DFT results

r²SCAN predicts that Ge substituting for Ru at the I1 intrinsic stacking fault on (0001) in hexagonal Ru in P6₃/mmc (remark: this method missed its lab check; the reference site may not be converged) has a Δγ per 1% of sites (dilute random solution estimate) of -16.8 mJ/m².
r²SCAN gives Y on Cu's site at the intrinsic stacking fault on (111) in Cu in Fm-3m (remark: this method missed its lab check) a Δγ per 1% of sites (dilute random solution estimate) of -5.9 mJ/m².
r²SCAN gives Ti replacing Ir at the coherent twin interface with (111) twin plane in cubic Ir in Fm-3m (remark: this method missed its lab check; the reference site may not be converged) a Δγ per 1% of sites (dilute random solution estimate) of -10.3 mJ/m².